| crystal | symmetry | functional | remark | formation energy referenced to the Cmc21 phases of Al3N2P and Al3N2As [meV/atom] |
|---|---|---|---|---|
| Al6N4AsP | Cm, #8 | LDA | doubtful: it includes the strain energy of another functional's geometry | 1.462 |